First-principles data

Calculations on AgMg₂AlTe₄ (I4̄2m) (under 1.5 GPa) with r²SCAN yield a calculated band gap E_g of 2.44 eV.